Simulation summary

## Ge2SSe2Te [P3m1], on the lattice of Pt2SSe2Te
HSEsol results
calculated E_gap: 0.00 eV

## Hf2CrIn [P4/mmm], +0.8% uniaxial strain along [100]
DFT-HSE06 results
calculated E_gap: 0.00 eV

## AuTlBr4 [C2/m], -0.75% biaxial strain in the (010) plane
DFT-HSE06 results
calculated E_gap: 1.42 eV

## RhPdCuAl [F-43m]
r2SCAN+D3(BJ) results
calculated E_gap: 0.00 eV

## TiSi3C4 [P-4m2]
DFT-r2SCAN results
calculated E_gap: 1.34 eV

## MgZn2S3 [I-4m2], +1.5% shear strain between [001] and [110]
DFT-PBEsol results
calculated E_gap: 2.35 eV

## ordered GaAs0.2Sb0.8 [R3m]
r2SCAN+SOC results
calculated E_gap: 0.00 eV
measured: GaAs0.2Sb0.8 (alloy, F-43m): band gap = 0.68 eV (polycrystal, 300 K, optical)

## TeSe2 [C2/m], -1% uniaxial strain along [001]
HSE06+D3(BJ) results
remark: doubtful: it relaxed to a cell whose proportions differ from the given one's by over 8%
calculated E_gap: 0.57 eV

## Pt3Cd [Pm-3m]
rev-vdW-DF2 results
calculated E_gap: 0.00 eV

## MnRh2Al3 [P4/mmm], +1.5% biaxial strain in the (001) plane
DFT-HSE06 results
calculated E_gap: 0.00 eV

## TiMoTe4 [Pmmn], on the lattice of ZrMoTe4
DFT (LDA) results
calculated E_gap: 0.00 eV

## Ti4GePN2 [P-6m2]
HISS results
calculated E_gap: 0.00 eV

## BaPtGa3 [I4mm]
DFT-HSE06 results
calculated E_gap: 0.00 eV

## La4PAsSb2 [P2/m]
r2SCAN+D3(BJ)-ATM+SOC results
calculated E_gap: 0.00 eV

## Y3Tl3S3TeSe2 [Cm]
DFT-PBEsol results
calculated E_gap: 1.12 eV

## La4Se3SAt4 [Cm]
DFT (LDA) results
calculated E_gap: 2.06 eV

## CuAgBr2 [P-4m2]
DFT-HSE06 results
calculated E_gap: 2.03 eV

## Cd2GeSiAsP3 [P1]
DFT-HSE06 results
calculated E_gap: 1.89 eV

## V3B4 [Immm]
SOGGA11 results
calculated E_gap: 0.00 eV

## RbKAuAs [P2_1/m], -1.5% biaxial strain in the (010) plane
DFT-HSE06 results
calculated E_gap: 1.59 eV

## HfTiAl6 [P4/mmm]
AM05 results
calculated E_gap: 0.00 eV

## Mg4MnRu3Al4 [Immm]
DFT-PBEsol results
calculated E_gap: 0.00 eV

## Ta2Al [Cmcm]
optB86b-vdW results
calculated E_gap: 0.00 eV
measured: Ta2Al (P42/mnm): band gap = 0 eV (metallic, no gap)

## GeSi2 [C2/m]
DFT-HSE06 results
calculated E_gap: 1.08 eV